Calculated properties

When SrMgVO₄ [#107] (at 15 GPa) is calculated with r2SCAN meta-GGA, the D(E) averaged from about 0.2 eV below to about 0.2 eV above E_F is 0.262 states/eV per atom, the spin polarization ratio near the Fermi energy is 86.91 % and the largest local magnetic moment (spin contribution) is 0.714 μB.
When Ni3Fe [I4/mmm] is calculated with DFT (PBEsol), the D(E) averaged from about 0.2 eV below to about 0.2 eV above E_F is 0.993 states/eV per atom, the spin polarization ratio near the Fermi energy is -66.60 %, the largest local magnetic moment (spin contribution) is 2.744 μB and the energy per atom referenced to the P2/m structure is -34.11 meV/atom. Measurements on Ni3Fe (phase not stated) find an ordered moment of 2.97 μB (for Fe, ordered alloy, order about 0.9 assumed, neutron diffraction).